First-principles data

W diffusion along the (21-31) twin boundary in hcp Ru
functional: r2SCAN meta-GGA
remark: this method missed its lab check
segregation energy from its most stable site in bulk Ru (negative if bound): -0.24 eV